Calculations on gas-phase electron-impact dissociative ionization of Hf(iPr)Cl3 to HfCl3⁺ + iPr + 2 e⁻ with CCSD(T)//ωB97X-D3(BJ) (remark: not checked against measurements) yield a thermochemical threshold energy at 0 K of 10.85 eV.
Calculations on N2H4 on CH2CHCH2-precovered Ru(0001) (2.9 CH2CHCH2/nm²) (1.02 nm² cell) with optB88-vdW//rev-vdW-DF2 (remark: the same calculation in rev-vdW-DF2 missed its lab check on clean surfaces) yield an adsorption energy (negative if bound) of -1.10 eV and a change in adsorption energy from the clean surface (positive if weaker) of 0.57 eV.
With rev-vdW-DF2, we obtain for an ordered monolayer of the silanetriol C11H24O3Si (O-H* + R-Si(OH)3 → O-Si(OH)2R* + H2O, R = undec-10-enyl) on β-Si3N4(0001) with 6.0 OH and 6.0 NH per nm² (2 molecules per nm², 1 per cell) (remark: the silanes aren't cross-linked) a number of gauche bonds in the tails of 0 per cell, a mean number of bonds to the surface of 1 per molecule and a bond length from the molecule's Si to the surface's O of 1.69 Å.
Calculations on a surface Ga atom (bonded to 3 N, and to F of the adsorbate; 0.1 Å below the adsorbate-free surface's top heavy atom; Ga-N 1.89 to 1.94 Å, Ga-adsorbate F 1.92 Å) beside intact adsorbed SiF4 on clean (10-10)-oriented GaN surface (coverage 1.01 per nm²) with HSE06 ΔSCF on r2SCAN+rVV10 geometries (remark: its lab check passed, but had no case like this; partly dissociated, with a bond stretched by over 18%; its calibration, in a metal, may not carry over) yield a core-level Ga 2p3/2 binding energy (from the vacuum level of the adsorbate-free surface, calibrated to one measured line) of 1122.72 eV.
Calculations on a single Ag adatom at a triangular-microfacet step edge (B step) on the (111) face of Rh with transition-state theory on RPBE with PBEsol's prefactor (remark: the same calculation in r2SCAN+rVV10 missed its lab check on barriers) yield a rate per path of hopping along the step's foot (25 °C) of 3.7e+06 s⁻¹, a rate per path of hopping along the step's foot (100 °C) of 5.2e+07 s⁻¹, a rate per path of hopping along the step's foot (250 °C) of 1.1e+09 s⁻¹ and a rate per path of hopping along the step's foot (400 °C) of 5.6e+09 s⁻¹.
Calculations on gaseous Si(nPr)Cl (name: chloro(propyl)silicon) with G0W0@ωB97X-D3(BJ)//ωB97X-D3(BJ) (remark: not checked against measurements) yield a binding energy of occupied level 10 (counted from the highest, with levels of like energy grouped) of 22.4 eV, a binding energy of occupied level 11 (counted from the highest, with levels of like energy grouped) of 25.0 eV and a binding energy of occupied level 12 (counted from the highest, with levels of like energy grouped) of 25.2 eV.
With HSE, we obtain for interstitial hydrogen near the 4H-SiC(1-100)/SiO2 interface (5.6 Å into the amorphous SiO2 from interface 2, bonded to 1 O at charge +1, bonded to 1 O at charge -1, Fermi level at the VBM of 4H-SiC, against H2 molecules) (remark: one site in one model; not checked against measurements) a formation energy (charge +1) of -0.64 eV.
Calculations on a random O atom in amorphous indium gallium zinc oxide with an atomic ratio of In:Ga:Zn = 4:1:1 (defect-free) with LAK with a full core hole on r2SCAN geometries (remark: such values missed their lab check; a learned potential made the glass) yield an onset of the O K-edge absorption (where the cross-section reaches 0.25 Mb, with 1 eV broadening, calibrated to ZnO's measured peak, mean over the 3 sites where it's bonded to 2 In and 2 Zn) of 532.02 eV, an onset of the O K-edge absorption (where the cross-section reaches 0.25 Mb, with 1 eV broadening, calibrated to ZnO's measured peak, mean over the 6 sites where it's bonded to 3 In) of 531.16 eV, an onset of the O K-edge absorption (where the cross-section reaches 0.25 Mb, with 1 eV broadening, calibrated to ZnO's measured peak, mean over the 4 sites where it's bonded to 3 In and 1 Ga) of 532.02 eV, an onset of the O K-edge absorption (where the cross-section reaches 0.25 Mb, with 1 eV broadening, calibrated to ZnO's measured peak, mean over the 12 sites where it's bonded to 3 In and 1 Zn) of 531.65 eV, an onset of the O K-edge absorption (where the cross-section reaches 0.25 Mb, with 1 eV broadening, calibrated to ZnO's measured peak, mean over the 8 sites where it's bonded to 4 In) of 531.45 eV and an onset of the O K-edge absorption (where the cross-section reaches 0.25 Mb, with 1 eV broadening, calibrated to ZnO's measured peak, mean over the 3 sites where it's bonded to 1 In, 1 Ga and 1 Zn) of 532.19 eV.
With r2SCAN with half a core hole, we obtain for an O atom (neighbours Ga at 1.84 Å (which has 4 O), Zn at 1.84 Å (3 O), Ga at 1.87 Å (4 O); 3.2 Å from the defect) at an O vacancy (charge +2; the missing O was bonded to 2 Ga and 1 Zn; nearest metals Ga at 1.8 Å, Zn at 1.9 Å, Ga at 2.7 Å, In at 3.1 Å and Zn at 3.1 Å) in amorphous indium gallium zinc oxide with an atomic ratio of In:Ga:Zn = 1:3:6 (1 eV broadening, energy scale calibrated to ZnO's measured peak) (remark: such values missed their lab check; a learned potential made the glass) an onset of the O K-edge absorption (where the cross-section reaches 0.25 Mb) of 532.69 eV, a centroid of the O K-edge absorption (over 528 to 548 eV) of 539.54 eV, a peak energy of the O K-edge absorption (1st of 4 peaks) of 535.4 eV, a peak energy of the O K-edge absorption (2nd of 4 peaks) of 537.5 eV, a peak energy of the O K-edge absorption (3rd of 4 peaks) of 540.5 eV and a peak energy of the O K-edge absorption (4th of 4 peaks) of 545.2 eV.
Calculations on the Cl–Ga complex (Cl_O–Ga_Al) in alpha-Al2O3 (charge 0, spin 1/2, about C1 symmetry, nucleus: Cl with 3 Al at 2.13 to 2.23 Å and 1 Ga at 2.43 Å, part of the defect, 2.43 Å from the atom with the most spin) with PBEsol on HSE06 geometries (remark: this charge is never the stable one; the isotropic part lacks core polarization; in a test radical the isotropic part was over 25% off the all-electron value) yield an isotropic ³⁵Cl hyperfine coupling a of 33.5 MHz and an axial ³⁵Cl hyperfine coupling b (A∥ = a + 2b) of 4.97 MHz.
With r²SCAN, we obtain for an oxygen vacancy close to the Si(001)–SiO2 interface in structural model 3 (2.0 Å into the amorphous SiO2 from interface 1, total charge +1, reaction: among the atoms of Si-H-Si, a step that breaks Si-H and forms Si-Si and O-H) (remark: one path at one site in one model; a more direct path may be much lower; not checked against measurements) a forward barrier of 2.71 eV.
With RPBE//r2SCAN+rVV10, we obtain for the etch step (*Si)SiF3 + Cl(g) → *Si• + SiClF3(g) (Cl• breaking the last Si-Si back bond; once the site has reacted with 2 F2) on Si(100)-(2×1), with one F on each dimer atom (1.18 nm² cell) (remark: not checked against measurements; without the halogen atom's spin-orbit coupling) an adsorption energy before reaction (negative if bound) of -0.01 eV and a reaction energy (from the separated reactants to the separated products) of -3.16 eV.